harmonic transition-state theory on optB88-vdW//rev-vdW-DF2 run on dissociation of MoOCl4* into MoCl4* and O* on Si-terminated hexagonal MoSi2(10-11) (remark: the same calculation in rev-vdW-DF2 missed its lab check on barriers; it probably has a faster way to split; only an estimate, as no saddle converged; further bonds break past the saddle) finished: lg(k_fwd/s⁻¹) at 200 °C = 5.8, lg(k_fwd/s⁻¹) at 300 °C = 7.1, lg(k_fwd/s⁻¹) at 400 °C = 8.0, log10 of the reactive uptake coefficient per gas-surface collision at T = 300 °C = 0.0
harmonic transition-state theory on optB88-vdW//rev-vdW-DF2 run on RhCl(PF3)2* + BH2* → Rh(PF3)2* + BH2Cl* on Rh(111) (remark: the same calculation in rev-vdW-DF2 missed its lab check on barriers; further bonds break past the saddle) finished: base-10 logarithm of the per-site forward rate constant in s⁻¹ at 200 °C and unit coverages = 7.7, base-10 logarithm of the per-site forward rate constant in s⁻¹ at 300 °C and unit coverages = 8.6, base-10 logarithm of the per-site forward rate constant in s⁻¹ at 400 °C and unit coverages = 9.2, log10 of the reverse rate coefficient in s⁻¹ per surface site at 300 °C, for unit coverages of the reacting species = 11.4
harmonic transition-state theory on r2SCAN+rVV10//rev-vdW-DF2 run on loss of one H atom from adsorbed CH3C(CH2)O to the Ru(10-15) surface, leaving CH2C(CH2)O* and H* (remark: the same calculation in rev-vdW-DF2 missed its lab check on barriers) finished: lg(k_fwd/s⁻¹) at 200 °C = 9.3, lg(k_fwd/s⁻¹) at 300 °C = 9.8, lg(k_fwd/s⁻¹) at 400 °C = 10.1, log10 of the reverse rate coefficient in s⁻¹ per surface site at 300 °C, for unit coverages of the reacting species = 5.9
harmonic transition-state theory on rev-vdW-DF2 run on Zn(C2H5)2F* + MoF4* → Mo(C2H5)F4* + Zn(C2H5)F* on Mo(110) (remark: this method missed its lab check on barriers; a bond is so stretched that an adsorbate may be little more than its pieces; the barrier may be far too high, as the path may not begin at the reactant's lowest pose; only an estimate, as no saddle converged) finished: base-10 logarithm of the per-site forward rate constant in s⁻¹ at 200 °C and unit coverages = -0.6, base-10 logarithm of the per-site forward rate constant in s⁻¹ at 300 °C and unit coverages = 1.6, base-10 logarithm of the per-site forward rate constant in s⁻¹ at 400 °C and unit coverages = 3.1
harmonic transition-state theory on optB88-vdW//rev-vdW-DF2 run on the reaction SiIN(C(CH3)(NCH(CH3)2))(CH(CH3)2)* → SiN(C(CH3)(NCH(CH3)2))(CH(CH3)2)* + I* on Ni-terminated δ-Ni2Si(100) (axes b < a < c) (remark: the same calculation in rev-vdW-DF2 missed its lab check on barriers; the barrier may be too low, as DFT didn't follow the whole path) finished: lg(k_fwd/s⁻¹) at 200 °C = 12.0, lg(k_fwd/s⁻¹) at 300 °C = 12.0, lg(k_fwd/s⁻¹) at 400 °C = 12.1
harmonic transition-state theory on RPBE//rev-vdW-DF2 run on *W(CH3)5 → *W(CH3)4 + *CH3 on the Si-terminated (112) facet of tetragonal-phase WSi2 (remark: further bonds break past the saddle) finished: lg(k_fwd/s⁻¹) at 200 °C = 13.0, lg(k_fwd/s⁻¹) at 300 °C = 13.1, lg(k_fwd/s⁻¹) at 400 °C = 13.1, log10 of the reverse rate coefficient in s⁻¹ per surface site at 300 °C, for unit coverages of the reacting species = -8.7
harmonic transition-state theory on r2SCAN+rVV10//rev-vdW-DF2 run on reaction SiCl3* → SiCl2* + Cl* on Si-terminated ZrSi2(021) (axes c < a < b) (remark: the same calculation in rev-vdW-DF2 missed its lab check on barriers; the barrier may be too low, as DFT didn't follow the whole path) finished: lg(k_fwd/s⁻¹) at 200 °C = 7.1, lg(k_fwd/s⁻¹) at 300 °C = 8.0, lg(k_fwd/s⁻¹) at 400 °C = 8.6, log10 of the reverse rate coefficient in s⁻¹ per surface site at 300 °C, for unit coverages of the reacting species = 1.7
harmonic transition-state theory on optB88-vdW//rev-vdW-DF2 run on reaction cyclo[C(CH3)(NCH3)N(CH3)Si]* → SiN(C(CH3)(NCH3))(CH3)* on Ir(111) (remark: the same calculation in rev-vdW-DF2 missed its lab check on barriers) finished: lg(k_fwd/s⁻¹) at 200 °C = 8.7, lg(k_fwd/s⁻¹) at 300 °C = 9.4, lg(k_fwd/s⁻¹) at 400 °C = 9.9, lg(k_rev/s⁻¹) at 300 °C = 6.6
harmonic transition-state theory on rev-vdW-DF2 run on reaction SiH2Cl* → SiH2* + Cl* on Ru/Si-terminated CsCl-type RuSi(110) (remark: this method missed its lab check on barriers) finished: lg(k_fwd/s⁻¹) at 200 °C = 5.0, lg(k_fwd/s⁻¹) at 300 °C = 6.4, lg(k_fwd/s⁻¹) at 400 °C = 7.4, log10 of the reverse rate coefficient in s⁻¹ per surface site at 300 °C, for unit coverages of the reacting species = 11.5
harmonic transition-state theory on r2SCAN+rVV10//rev-vdW-DF2 run on *PH3 → *PH2 + *H on the Al/Rh-terminated RhAl(110) facet (remark: the same calculation in rev-vdW-DF2 missed its lab check on barriers; the saddle is mainly another motion than the bond's breaking) finished: lg(k_fwd/s⁻¹) at 200 °C = 10.9, lg(k_fwd/s⁻¹) at 300 °C = 11.1, lg(k_fwd/s⁻¹) at 400 °C = 11.2, log10 of the reverse rate coefficient in s⁻¹ per surface site at 300 °C, for unit coverages of the reacting species = 5.1, log10 of the reactive uptake coefficient per gas-surface collision at T = 300 °C = 0.0
harmonic transition-state theory on r2SCAN+rVV10//rev-vdW-DF2 run on elementary step SiCl2OCH(CH3)2* + * → CH3CH(CH3)O* + SiCl2* on Si-terminated TiSi2(111) in the C54 phase (remark: the same calculation in rev-vdW-DF2 missed its lab check on barriers) finished: lg(k_fwd/s⁻¹) at 200 °C = 5.8, lg(k_fwd/s⁻¹) at 300 °C = 7.1, lg(k_fwd/s⁻¹) at 400 °C = 8.0, log10 of the reverse rate coefficient in s⁻¹ per surface site at 300 °C, for unit coverages of the reacting species = 10.4
harmonic transition-state theory on rev-vdW-DF2 run on dissociation step *SiI3CH2CHCH2 → *CH2CHCH2 + *SiI3 on the (100) facet of CoSi terminated by both Co and Si (remark: this method missed its lab check on barriers; a lower path, on which other bonds change too, may exist) finished: lg(k_fwd/s⁻¹) at 200 °C = 2.7, lg(k_fwd/s⁻¹) at 300 °C = 4.7, lg(k_fwd/s⁻¹) at 400 °C = 6.0, log10 of the reverse rate coefficient in s⁻¹ per surface site at 300 °C, for unit coverages of the reacting species = -6.9, log10 of the reactive uptake coefficient per gas-surface collision at T = 300 °C = 0.0
harmonic transition-state theory on rev-vdW-DF2 run on reaction NH* → H* + N* on Ni/Si-terminated NiSi(010) (axes b < a < c) (remark: this method missed its lab check on barriers) finished: lg(k_fwd/s⁻¹) at 200 °C = 0.3, lg(k_fwd/s⁻¹) at 300 °C = 2.6, lg(k_fwd/s⁻¹) at 400 °C = 4.2, log10 of the reverse rate coefficient in s⁻¹ per surface site at 300 °C, for unit coverages of the reacting species = 3.1
harmonic transition-state theory on r2SCAN+rVV10//rev-vdW-DF2 run on reaction Ni(CH2CHCH2)(Cp)* → Ni(CH2CHCH)(Cp)* + H* on Al/Ni-terminated NiAl(110) (remark: the same calculation in rev-vdW-DF2 missed its lab check on barriers) finished: lg(k_fwd/s⁻¹) at 200 °C = 4.4, lg(k_fwd/s⁻¹) at 300 °C = 5.7, lg(k_fwd/s⁻¹) at 400 °C = 6.7, log10 of the reverse rate coefficient in s⁻¹ per surface site at 300 °C, for unit coverages of the reacting species = -4.8, log10 of the reactive uptake coefficient per gas-surface collision at T = 300 °C = -5.5
harmonic transition-state theory on RPBE//rev-vdW-DF2 run on the reaction CH2NH* → CHNH* + H* on Cu(111) finished: lg(k_fwd/s⁻¹) at 200 °C = -0.9, lg(k_fwd/s⁻¹) at 300 °C = 1.3, lg(k_fwd/s⁻¹) at 400 °C = 2.9, log10 of the reverse rate coefficient in s⁻¹ per surface site at 300 °C, for unit coverages of the reacting species = 7.4, log10 of the reactive uptake coefficient per gas-surface collision at T = 300 °C = -13.7
harmonic transition-state theory on r2SCAN+rVV10//rev-vdW-DF2 run on SiH3N(CH3)2(a) → N(CH3)2(a) + SiH3(a) at the Si-terminated CoSi2(111) surface (remark: the same calculation in rev-vdW-DF2 missed its lab check on barriers; the surface itself rearranges; only an estimate, as no saddle converged) finished: lg(k_fwd/s⁻¹) at 200 °C = 6.0, lg(k_fwd/s⁻¹) at 300 °C = 7.2, lg(k_fwd/s⁻¹) at 400 °C = 8.1, log10 of the reverse rate coefficient in s⁻¹ per surface site at 300 °C, for unit coverages of the reacting species = 0.7, log10 of the reactive uptake coefficient per gas-surface collision at T = 300 °C = -1.5
harmonic transition-state theory on r2SCAN+rVV10//rev-vdW-DF2 run on the reaction AlClI2* → AlI2* + Cl* on Al/Sc-terminated Al3Sc(111) (remark: the same calculation in rev-vdW-DF2 missed its lab check on barriers) finished: lg(k_fwd/s⁻¹) at 200 °C = 9.4, lg(k_fwd/s⁻¹) at 300 °C = 10.0, lg(k_fwd/s⁻¹) at 400 °C = 10.4, log10 of the reverse rate coefficient in s⁻¹ per surface site at 300 °C, for unit coverages of the reacting species = 9.9, log10 of the reactive uptake coefficient per gas-surface collision at T = 300 °C = 0.0
harmonic transition-state theory on RPBE//rev-vdW-DF2 run on the reaction CoCp(CO)2* → CoCp(CO)* + CO* on Co(0001) finished: lg(k_fwd/s⁻¹) at 200 °C = 11.9, lg(k_fwd/s⁻¹) at 300 °C = 12.1, lg(k_fwd/s⁻¹) at 400 °C = 12.2, log10 of the reverse rate coefficient in s⁻¹ per surface site at 300 °C, for unit coverages of the reacting species = 5.8, log10 of the reactive uptake coefficient per gas-surface collision at T = 300 °C = -2.9
harmonic transition-state theory on r2SCAN+rVV10//rev-vdW-DF2 run on surface reaction Ti(CH3)Cl3* + AlCl2* → Ti(CH3)Cl2* + AlCl3* on the Al-terminated γ-TiAl(110) surface (remark: the same calculation in rev-vdW-DF2 missed its lab check on barriers; the slab's lower magnetic state isn't used) finished: base-10 logarithm of the per-site forward rate constant in s⁻¹ at 200 °C and unit coverages = 8.2, base-10 logarithm of the per-site forward rate constant in s⁻¹ at 300 °C and unit coverages = 9.0, base-10 logarithm of the per-site forward rate constant in s⁻¹ at 400 °C and unit coverages = 9.5
harmonic transition-state theory on RPBE//rev-vdW-DF2 run on surface step SiH4* + F* ⟶ SiH3* + HF* on NbSi2(10-12) terminated by Si finished: base-10 logarithm of the per-site forward rate constant in s⁻¹ at 200 °C and unit coverages = -1.4, base-10 logarithm of the per-site forward rate constant in s⁻¹ at 300 °C and unit coverages = 1.2, base-10 logarithm of the per-site forward rate constant in s⁻¹ at 400 °C and unit coverages = 3.1, log10 of the reverse rate coefficient in s⁻¹ per surface site at 300 °C, for unit coverages of the reacting species = 6.0
harmonic transition-state theory on rev-vdW-DF2 run on the reaction cyclo[CH(SiH3)CHCHCHCH]* → (Cp)* + SiH3* on Si-terminated MnP-type RhSi(011) (axes b < a < c) (remark: this method missed its lab check on barriers; a pose with a barely broken bond is lower; it probably has a faster way to split; only an estimate, as no saddle converged) finished: lg(k_fwd/s⁻¹) at 200 °C = 9.3, lg(k_fwd/s⁻¹) at 300 °C = 10.0, lg(k_fwd/s⁻¹) at 400 °C = 10.6
harmonic transition-state theory on r2SCAN+rVV10//rev-vdW-DF2 run on dissociation of adsorbed SiF into adsorbed F and Si on the Si-terminated PtSi(011) surface (lattice parameters b < a < c) (remark: the same calculation in rev-vdW-DF2 missed its lab check on barriers) finished: lg(k_fwd/s⁻¹) at 200 °C = 3.3, lg(k_fwd/s⁻¹) at 300 °C = 4.9, lg(k_fwd/s⁻¹) at 400 °C = 6.1, log10 of the reverse rate coefficient in s⁻¹ per surface site at 300 °C, for unit coverages of the reacting species = 0.4
harmonic transition-state theory on optB88-vdW//rev-vdW-DF2 run on reaction AlH(CH3)2Cl* + RuCl3* → Ru(CH3)Cl3* + AlH(CH3)Cl* on the Al-terminated RuAl(100) surface (remark: the same calculation in rev-vdW-DF2 missed its lab check on barriers; a bond is so stretched that an adsorbate may be little more than its pieces; the barrier may be too low, as DFT didn't follow the whole path; a lower minimum lies just before the saddle) finished: base-10 logarithm of the per-site forward rate constant in s⁻¹ at 200 °C and unit coverages = 6.6, base-10 logarithm of the per-site forward rate constant in s⁻¹ at 300 °C and unit coverages = 7.5, base-10 logarithm of the per-site forward rate constant in s⁻¹ at 400 °C and unit coverages = 8.2
harmonic transition-state theory on rev-vdW-DF2 run on dissociation of adsorbed Al(CH3)I2 into Al(CH3)I* and I* on Al-terminated θ-CuAl2(001) (remark: this method missed its lab check on barriers) finished: lg(k_fwd/s⁻¹) at 200 °C = 10.7, lg(k_fwd/s⁻¹) at 300 °C = 11.1, lg(k_fwd/s⁻¹) at 400 °C = 11.4, log10 of the reverse rate coefficient in s⁻¹ per surface site at 300 °C, for unit coverages of the reacting species = 11.2, log10 of the reactive uptake coefficient per gas-surface collision at T = 300 °C = 0.0
harmonic transition-state theory on optB88-vdW//rev-vdW-DF2 run on the reaction HCO* → CH* + O* on Mo/N-terminated β-Mo2N(001) (remark: the same calculation in rev-vdW-DF2 missed its lab check on barriers) finished: lg(k_fwd/s⁻¹) at 200 °C = 0.8, lg(k_fwd/s⁻¹) at 300 °C = 3.0, lg(k_fwd/s⁻¹) at 400 °C = 4.6, log10 of the reverse rate coefficient in s⁻¹ per surface site at 300 °C, for unit coverages of the reacting species = -6.2
harmonic transition-state theory on RPBE//rev-vdW-DF2 run on TiBr2* + H* -> TiBr* + HBr* on N/Ti-terminated TiN (100) (remark: freeing the products takes more than this barrier; probably too high; only an estimate, as no saddle converged; a reactant or product has no intact minimum) finished: base-10 logarithm of the per-site forward rate constant in s⁻¹ at 200 °C and unit coverages = -10.6, base-10 logarithm of the per-site forward rate constant in s⁻¹ at 300 °C and unit coverages = -6.3, base-10 logarithm of the per-site forward rate constant in s⁻¹ at 400 °C and unit coverages = -3.2